First-principles data

| formula | symmetry | system | method | remark | result |
|---|---|---|---|---|---|
| magnesium oxide (MgO) | - | C substitutional on O, q = +4, C relaxed off-site to a vacancy–interstitial-like geometry, no electron–phonon scattering, defect density 1e20 cm⁻³ | HSE06 (partly with r2SCAN force constants) + T-matrix and Boltzmann transport | the same calculation in r2SCAN missed its lab check on dopants that give free carriers | lattice thermal conductivity at 300 K (with only the defect's mass change) 54.6 W/(m K) |
| indium phosphide (InP) | - | Mo substitutional on In, net charge: +1, unpaired electrons: 2, free-carrier scattering omitted | PBEsol (partly with r2SCAN force constants) + T-matrix and Boltzmann transport | the same calculation in r2SCAN missed its lab check on dopants that give free carriers; the defect's scattering is probably a little low; leaves out scattering by the defect's spin or reorientation | lattice thermal conductivity at 300 K (1e17 defects/cm³) 51.1 W/(m K); lattice thermal conductivity at 300 K (1e18 defects/cm³) 50.4 W/(m K); lattice thermal conductivity at 300 K (1e19 defects/cm³) 45.0 W/(m K); lattice thermal conductivity at 300 K (1e20 defects/cm³) 27.4 W/(m K); lattice thermal conductivity at 300 K (1e21 defects/cm³) 13.2 W/(m K) |
| silicon impurity at the CSL Σ9 (114)[1-10] symmetric tilt boundary in fcc rhodium | - | Γ = 1/1.23 atoms/nm² | RPBE | the same calculation in r2SCAN missed its lab check | segregation energy from a substitutional site in bulk Rh (negative if bound) (most stable site) -0.40 eV |
| gaseous Fe(CO)3(SMe2)⁺ | - | doublet, cation of: tricarbonyl(dimethyl sulfide)iron | ωB97X-D3(BJ) | a ground state's spin is unsure | Hirshfeld charge on the Fe atom 0.12 e; least positive Hirshfeld charge on one carbonyl ligand 0.14 e; most positive Hirshfeld charge on one carbonyl ligand 0.16 e; Hirshfeld charge on the dimethyl sulfide ligand 0.43 e; Hirshfeld spin population on the Fe atom 1.09; lowest Hirshfeld spin population on one carbonyl ligand -0.04 |
| cubic RhAl intermetallic | Pm-3m | substrate-free layer, 3.13 nm thick, parallel to the (100) plane, 21-layer slab, Al-terminated on both sides | PBEsol on rescaled r2SCAN geometries | this method missed its lab check on elements' work functions | work function 4.10 eV |
| surface reaction RuF2* + H* → RuF* + HF* on the Ru/Si-terminated (110) surface of CsCl-type RuSi | - | - | rev-vdW-DF2 | this method puts whole depositions too far uphill | reaction energy (each species adsorbed separately) 0.06 eV |
| OH-terminated amorphous Al2O3 (7.2 OH nm⁻²) | - | isopropoxodimethylaluminium adsorbed on a full inhibitor layer of acetylacetone (enol) (bound by Hacac + OH* → C5H7O2* + H2O; 3.6 per nm²), less one molecule per cell,, A = 1.11 nm² per cell | transition-state theory on r2SCAN+rVV10 | not checked against measurements; a better pose may have been missed; one patch of a glass that a learned potential made; the slab has a lower form; with estimated vibrations | Arrhenius activation energy of molecular desorption (250 °C) 1.32 eV; log10 of the prefactor of molecular desorption in s⁻¹ (250 °C) 20.6; log10 of the rate constant of molecular desorption in s⁻¹ (150 °C) 4.9; log10 of the rate constant of molecular desorption in s⁻¹ (250 °C) 7.9; log10 of the rate constant of molecular desorption in s⁻¹ (350 °C) 10.0 |
| gas-phase ion-pair dissociation e⁻ + BOCl → BCl⁺ + O⁻ + e⁻ | - | - | r2SCAN-D4//ωB97X-D3(BJ) | not checked against measurements | thermochemical threshold energy at 0 K 16.45 eV |
| cubic Y2O3 | - | As substitutional on O, each chemical potential set to the energy per atom of the pure element | r2SCAN with HSE06 band edges | not checked against measurements | formation energy with Fermi level in mid gap 7.31 eV; most stable charge with Fermi level in mid gap 1 e |
| Zr_Al in RuAl(100) (Al-terminated, top-plane site) | - | - | rev-vdW-DF2 | this method missed its lab check on pure metals | substitution energy (Zr taken from solid Zr, Al returned to solid Al) -0.06 eV; segregation energy (from the like site 5.8 Å deep, negative if this site is favored) 0.06 eV |
| dissociation of adsorbed SiHCl into adsorbed SiH and Cl on Ru(0001) | - | - | harmonic transition-state theory on r2SCAN+rVV10//rev-vdW-DF2 | the same calculation in rev-vdW-DF2 missed its lab check on barriers; the barrier may be far too high, as the path may not begin at the reactant's lowest pose | log10 of the forward rate constant in s⁻¹ (200 °C) 8.4; log10 of the forward rate constant in s⁻¹ (300 °C) 9.1; log10 of the forward rate constant in s⁻¹ (400 °C) 9.6; log10 of the backward rate constant in s⁻¹ (300 °C, per site at unit coverages) 5.2 |
| transition state of the gas-phase silylation Ir(acac)(CO)2 + SiHCl3 → Ir(SiCl3)(CO)2 + Hacac | - | singlet path, step 1 of 2; Hacac: acetylacetone (enol), acac: acetylacetonate | ωB97X-D3(BJ) | - | H-O distance (bond that the reaction forms) 2.45 Å; H-O Mayer bond order (bond that the reaction forms) 0.00 |